- Mn$_{3}$Zn$_{2}$Al (110) (No. 123), 3.9 Å film: AM05 magnetization M 1.8 Bohr magnetons per atom
- FeCoB$_{2}$ (100) (No. 119), 5.8 Å film: PBEsol magnetization M 0.4 Bohr magnetons per atom